Within SCAN, a sheet of ZrS2 is found to have a conduction band minimum below the vacuum level of 5.3 eV.
Within r2SCAN, a freestanding sheet of Sn$_2$ZnO$_3$ (remark: doubtful: it relaxed to a cell whose proportions differ from the given one's by over 8%) is found to have a conduction band minimum below the vacuum level of 2.8 eV.
Within PBEsol, a freestanding sheet of NiO$_8$Cl$_2$ is found to have a conduction band minimum below the vacuum level of 6.4 eV.
A freestanding sheet of MoSSe (+2% biaxial strain in its plane) was studied in r2SCAN, where its conduction band minimum below the vacuum level equals 4.5 eV.